Computed values

We ran DFT (r2SCAN) on the (210) surface of Nb6Ni16Si7 (Fm-3m) (no spin) and found that its surface energy is 2.73 J/m2.
We ran hybrid DFT (HSE06) on Bi14MoO24 (P1) and found that its calculated band gap is 3.99 eV.
We ran DFT (r2SCAN) on osbornite (titanium nitride) and found that its density is 5.42 g/cm³, its cohesive energy is 6.67 eV/atom and its states at Fermi level is 0.407 per eV per atom. When TiN (Fm-3m) is measured, the density is 5.4 g/cm³ (cubic (fcc)) and the cohesive energy is 6.63 eV per atom (cubic, atomization energy from thermochemical data at 298 K).
We ran DFT (r2SCAN) on Ba4Ta2O9 (P321) (temperature: 100) and found that its lattice thermal conductivity in its best direction at 100 K by the Boltzmann equation in r2SCAN is 4.27 W/(m K), its mean lattice thermal conductivity with one isotope of each element at 100 K by the Boltzmann equation in r2SCAN is 3.99 W/(m K), its share of the heat-carrying phonons' scattering that is by four-phonon collisions at 100 K by the Boltzmann equation in r2SCAN is 3.7 %, its free path beyond which half of the heat is carried at 100 K by the Boltzmann equation in r2SCAN is 122.5 nm, its lattice thermal conductivity along a at 100 K by the Boltzmann equation in r2SCAN is 3.79 W/(m K) and its lattice thermal conductivity along b at 100 K by the Boltzmann equation in r2SCAN is 3.79 W/(m K).
We ran DFT (PBEsol) on Chevrel-phase NaMo6Se8 and found that its density is 6.74 g/cm³, its energy above competing phases is 37 meV/atom and its states at Fermi level is 0.62 per eV per atom.
We ran Boltzmann equation in r2SCAN+rVV10 on CuBe2GaTe4 (I-42m) and found that its share of the lattice thermal conductivity that is tunnelling between modes at 300 K by the Boltzmann equation in r2SCAN is 0.32 %, its ratio of the best direction's lattice thermal conductivity to the worst's at 300 K by the Boltzmann equation in r2SCAN is 1.19, its lattice thermal conductivity in its worst direction at 300 K by the Boltzmann equation in r2SCAN is 18.94 W/(m K), its mean width of the phonons, as a share of their frequency, in r2SCAN with dispersion forces at 300 K is 0.6 % and its mean lattice thermal conductivity at 300 K by the Boltzmann equation in r2SCAN is 21.37 W/(m K).
We ran r2SCAN, intrinsic part, bands filled at 300 K on Pd4ZnAl3 (R3) and found that its spin Hall conductivity in r2SCAN with the spin along its own flow is 175 ħ/e S/cm and its spin Hall conductivity in r2SCAN is 423 ħ/e S/cm.
We ran r2SCAN+rVV10 on BaAg2SiTe4 (I222) and found that its bulk modulus is 32 GPa.